Computed values

* Tc2P3 (space group C2/m): r²SCAN modulus of rigidity (G) 141 GPa, E 342 GPa, Poisson's ratio ν 0.21, crystallographic density D_x 6.69 g/cm³, inverse volume compressibility 193 GPa, elastic anisotropy (universal index) 0.32
* NbTe₃ (space group Cmcm): r2SCAN+rVV10 DOS at the Fermi level 0.41 per eV per atom
* SSn (space group Cmc2₁): r2SCAN+rVV10 hydrostatic pressure coefficient of the energy gap -208 meV/GPa, computed slope of E_g versus the natural logarithm of volume 5.54 eV, computed hydrostatic deformation potential of the lowest direct gap (dE/d ln V) 4.77 eV, inverse volume compressibility 26.7 GPa; vs experimental value: SSn (gamma): bulk modulus 86 GPa
* CrO₄Ta (space group C2/m): r2SCAN+U hole effective mass along b 0.67 m_0, a-axis hole mass m_h,a 2.6 m_0
* Yb (space group P6₃/mmc): r²SCAN bare intraband plasma frequency ħω_p 2.47 eV, smallest principal Drude plasma energy ħω_p 2.38 eV, lowest plasmon energy 6.95 eV, localized surface plasmon resonance quality factor −ε_1/ε_2 at 633 nm 0.22, solar absorptance of an opaque sample 40 %, daylight transmission at 10 nm thickness 28 %
* Co₂O₅Sr₂ (space group P4/mmm): r2SCAN+U V_zz(Sr) -4.52 ×10²¹ V/m², Sr-site field-gradient asymmetry parameter 0.82, absolute value of the nuclear quadrupole coupling constant of strontium 33.3 MHz, Sr NQR frequency ν_NQR (highest line) 5.24 MHz
* Dy₂Ge₂Mg (space group P4/mbm): r²SCAN ΔE_f -0.9 eV/atom
* LaNiCu4 (space group P-6m2): r²SCAN absolute value of the nuclear quadrupole coupling constant of nickel 2.86 MHz, Ni NQR frequency ν_NQR (highest line) 1.43 MHz
* C₈H₈O₆Zn (space group C2/c): r2SCAN + spin-orbit coupling magnitude of the valence-band spin splitting 0.00 meV, k-linear spin-splitting coefficient of the valence band 0.00 eV Å, conduction-band spin splitting Δ_c 0.00 meV, conduction-band spin-splitting coefficient α 0.00 eV Å
* B₂CaO₆Te (space group R3̄): r²SCAN effective hole mass parallel to the ab plane 3.8 m_0, hole effective mass along the c axis 4.1 m_0
* Ag₄Au₈Sb (space group Pmm2): r²SCAN product of resistivity and electron mean free path along the least favourable axis 23.0 ×10⁻¹⁶ Ω m²
* AlCu₅Pd₄ (space group P1̄): r²SCAN product of resistivity and electron mean free path along the least favourable axis 14.8 ×10⁻¹⁶ Ω m²